{"compound": "initially bare ZrN(100), after adsorbing 4.8 S per nm²", "system": "0.84 nm² cell", "method": "r2SCAN+rVV10", "remark": "a rebuilt layer, which a real surface needn't reach; from a provisional projection", "pre-modification ⟨ICOHP(Zr–N)⟩ over unbroken backbonds of outward-displaced surface Zr coordinated by 3 added S [eV]": -3.58, "mean ICOHP of unbroken Zr–N backbonds after surface modification (lifted surface Zr bound to 3 added S) [eV]": -3.41}
{"compound": "initially clean β-Si3N4(10-10) with 13.6 H/nm² adsorbed", "system": "lateral cell area of 1.32 nm²", "method": "r2SCAN+rVV10", "remark": "a rebuilt layer, which a real surface needn't reach; from a provisional projection", "pre-modification ⟨ICOHP(Si–N)⟩ over unbroken backbonds of outward-displaced surface Si coordinated by 2 added H [eV]": -8.43, "mean ICOHP of unbroken Si–N backbonds after surface modification (lifted surface Si bound to 2 added H) [eV]": -7.59}